DFT results

ωB97M-V//PBE0-D3(BJ) gives the gas-phase reaction SiH2Br2 → SiH2Br + Br a reaction enthalpy for bond cleavage at 298 K of 380.7 kJ mol⁻¹, a Gibbs free energy change of the reaction at 298 K and 1 bar of 339 kJ mol⁻¹, a Gibbs free energy change of the reaction at 500 K and 1 bar of 311 kJ mol⁻¹ and a Gibbs free energy change of the reaction at 700 K and 1 bar of 282 kJ mol⁻¹.

r2SCAN-D4//PBE0-D3(BJ) gives the gas-phase reaction Y(SiH3)3 → Y(SiH3)2 + SiH3 (remark: not checked against measurements) a reaction enthalpy for bond cleavage at 298 K of 219.4 kJ mol⁻¹.

r2SCAN-D4//PBE0-D3(BJ) gives the gas-phase reaction AsBr3 → AsBr2 + Br a reaction enthalpy for bond cleavage at 298 K of 249.0 kJ mol⁻¹.

ωB97M(2)//PBE0-D3(BJ) gives the gas-phase reaction WOF4 → WOF3 + F a reaction enthalpy for bond cleavage at 298 K of 537.4 kJ mol⁻¹.

CCSD(T)//PBE0-D3(BJ) predicts that the gas-phase reaction Sb(NEtMe)3 → Sb(NEtMe)2 + NEtMe (remark: not checked against measurements) has a reaction enthalpy for bond cleavage at 298 K of 237.6 kJ mol⁻¹.

CCSD(T)//PBE0-D3(BJ) gives the gas-phase reaction W(tBu)Cl5 → WCl5 + tBu (remark: spin-orbit coupling is treated only roughly) a reaction enthalpy for bond cleavage at 298 K of 72.2 kJ mol⁻¹.

CCSD(T)//PBE0-D3(BJ) gives the gas-phase reaction Ti(tBu)Cl3 → TiCl3 + tBu a reaction enthalpy for bond cleavage at 298 K of 212.5 kJ mol⁻¹.

ωB97M-V//PBE0-D3(BJ) predicts that the gas-phase reaction ScCp2(NH2) → ScCp2 + NH2 (remark: not checked against measurements) has a reaction enthalpy for bond cleavage at 298 K of 386.5 kJ mol⁻¹, a Gibbs free energy change of the reaction at 298 K and 1 bar of 335 kJ mol⁻¹, a Gibbs free energy change of the reaction at 500 K and 1 bar of 302 kJ mol⁻¹ and a Gibbs free energy change of the reaction at 700 K and 1 bar of 269 kJ mol⁻¹.

ωB97M-V//PBE0-D3(BJ) gives the gas-phase reaction Rh(MeCp)(cod) → Rh(MeCp) + cod (cod: 1,5-cyclooctadiene) (remark: not checked against measurements; unsure, as CCSD(T) disagrees) a reaction enthalpy for bond cleavage at 298 K of 338.6 kJ mol⁻¹, a Gibbs free energy change of the reaction at 298 K and 1 bar of 272 kJ mol⁻¹, a Gibbs free energy change of the reaction at 500 K and 1 bar of 225 kJ mol⁻¹ and a Gibbs free energy change of the reaction at 700 K and 1 bar of 180 kJ mol⁻¹.

ωB97M(2)//PBE0-D3(BJ) gives the gas-phase reaction Hf(OMe)3(OSiMe3) → Hf(OMe)3 + OSiMe3 (remark: not checked against measurements) a reaction enthalpy for bond cleavage at 298 K of 569.7 kJ mol⁻¹.

PBE0-D3(BJ) predicts that the gas-phase reaction Pt(CO)3(NMe3) → Pt(CO)2(NMe3) + CO (remark: not checked against measurements) has a reaction enthalpy for bond cleavage at 298 K of 77.5 kJ mol⁻¹ and a reaction entropy change at 298 K, 1 bar of 161 J/(mol K).

PBE0-D3(BJ) predicts that the gas-phase reaction InCl(OH)2 → InCl(OH) + OH (remark: not checked against measurements) has a reaction enthalpy for bond cleavage at 298 K of 328.8 kJ mol⁻¹ and a reaction entropy change at 298 K, 1 bar of 158 J/(mol K).

r2SCAN-D4//PBE0-D3(BJ) gives the gas-phase reaction InCl2(NiPr2) → InCl2 + NiPr2 (remark: not checked against measurements) a reaction enthalpy for bond cleavage at 298 K of 207.0 kJ mol⁻¹.

ωB97M(2)//PBE0-D3(BJ) gives the gas-phase reaction In(triaz)3 → In(triaz)2 + triaz (triaz: 1,3-diisopropyltriazenido) (remark: not checked against measurements) a reaction enthalpy for bond cleavage at 298 K of 346.2 kJ mol⁻¹.

CCSD(T)//PBE0-D3(BJ) predicts that the gas-phase reaction ScCp2(SiH3) → ScCp2 + SiH3 (remark: not checked against measurements) has a reaction enthalpy for bond cleavage at 298 K of 254.2 kJ mol⁻¹.

ωB97M-V//PBE0-D3(BJ) predicts that the gas-phase reaction TaCl3(NMe2)2 → TaCl2(NMe2)2 + Cl has a reaction enthalpy for bond cleavage at 298 K of 369.7 kJ mol⁻¹, a Gibbs free energy change of the reaction at 298 K and 1 bar of 330 kJ mol⁻¹, a Gibbs free energy change of the reaction at 500 K and 1 bar of 303 kJ mol⁻¹ and a Gibbs free energy change of the reaction at 700 K and 1 bar of 276 kJ mol⁻¹.

PBE0-D3(BJ) gives the gas-phase reaction Rh(Me-amd)(C2H4)2 → Rh(Me-amd)(C2H4) + C2H4 (Me-amd: N,N'-dimethylacetamidinato) (remark: not checked against measurements) a reaction enthalpy for bond cleavage at 298 K of 162.0 kJ mol⁻¹ and a reaction entropy change at 298 K, 1 bar of 167 J/(mol K).

ωB97M-V//PBE0-D3(BJ) predicts that the gas-phase reaction Zr(NHMe)(OMe)3 → Zr(OMe)3 + NHMe (remark: not checked against measurements) has a reaction enthalpy for bond cleavage at 298 K of 374.0 kJ mol⁻¹, a Gibbs free energy change of the reaction at 298 K and 1 bar of 322 kJ mol⁻¹, a Gibbs free energy change of the reaction at 500 K and 1 bar of 283 kJ mol⁻¹ and a Gibbs free energy change of the reaction at 700 K and 1 bar of 245 kJ mol⁻¹.

r2SCAN-D4//PBE0-D3(BJ) predicts that the gas-phase reaction B(NMe2)2(OH) → B(NMe2)2 + OH (remark: not checked against measurements) has a reaction enthalpy for bond cleavage at 298 K of 561.4 kJ mol⁻¹.

r2SCAN-D4//PBE0-D3(BJ) predicts that the gas-phase reaction AgCl(vtms) → AgCl + SiMe3(vinyl) (vtms: vinyltrimethylsilane) (remark: not checked against measurements) has a reaction enthalpy for bond cleavage at 298 K of 146.4 kJ mol⁻¹.

r2SCAN-D4//PBE0-D3(BJ) predicts that the gas-phase reaction Cr(CO)5(thf) → Cr(CO)5 + THF (thf: tetrahydrofuran) (remark: this method missed its lab check) has a reaction enthalpy for bond cleavage at 298 K of 103.5 kJ mol⁻¹.

ωB97M(2)//PBE0-D3(BJ) predicts that the gas-phase reaction GaMe2(SiH3) → GaMe2 + SiH3 (remark: not checked against measurements) has a reaction enthalpy for bond cleavage at 298 K of 290.4 kJ mol⁻¹.

r2SCAN-D4//PBE0-D3(BJ) predicts that the gas-phase reaction Pd(PF3)2 → Pd(PF3) + PF3 (remark: not checked against measurements) has a reaction enthalpy for bond cleavage at 298 K of 139.7 kJ mol⁻¹.

CCSD(T)//PBE0-D3(BJ) predicts that the gas-phase reaction GeI2 → GeI + I (remark: spin-orbit coupling is treated only roughly) has a reaction enthalpy for bond cleavage at 298 K of 251.8 kJ mol⁻¹.